First-principles data

Cu_Pt (site 2 of 4) in Hf₂Pt₉Zn (P4/mmm) (1 out of 18) was studied in DFT-HSE06, where its substitution energy equals 0.77 eV.

Within PET-MAD-S 1.6 (machine-learned potential), Sb_Te (site 4 of 7) in Cd₂Hg₄ZnTe₇ (Cm) (1 out of 21) is found to have a substitution energy of 1.48 eV.

barium silicide (P6/mmm) was studied in mBEEF, where its density of states within about 0.4 eV of the Fermi level equals 0.508 states/eV per atom.

Within r2SCAN+SOC, Ca₂Pd₃Sb₂ (C2/m) is found to have a density of states within about 0.4 eV of the Fermi level of 0.385 states/eV per atom.

As_Te in MgHgTe₂ (I4̄2d) (1 out of 20) was studied in vdW-DF3-opt1 (remark: doubtful: it includes the strain energy of another functional's geometry), where its substitution energy equals 1.32 eV.

Sb_Se (site 4 of 7) in HfSn₃SSe₇ (P3m1) (1 out of 21) was studied in rev-vdW-DF2, where its substitution energy equals 1.46 eV.

Within DFT-PBEsol, Fe2Al (P-3m1) is found to have a magnetic moment of 1.38 μB/atom.

Within DFT (LDA), the (001) surface of Y4Ga2N (I4/mmm) (22.3 Å film) is found to have a density of states within about 0.2 eV of the Fermi level of 0.482 states/eV per atom.

A (112̄0) slab of PtNi₃Al₆ (P3m1) (4.1 Å thick film) was studied in DFT-PBEsol, where its surface energy equals 1.81 J/m2.

Within SevenNet-l3i5 (machine-learned potential), Ru₄Ir₄Ni (I4/mmm) is found to have a bulk modulus of 312 GPa.

Within SG4, PtRh2CoAl4 (C2/m) is found to have a volume of 13.0 Å³/atom.

Within DFT-r2SCAN, the (100) surface of Pd5Au (Cmmm) (7.8 Å film) is found to have a mean distance to the nearest neighbour of 2.755 Å, a distance between the film's outermost nuclei of 6.049 Å and a shortest distance between two atoms of 2.739 Å.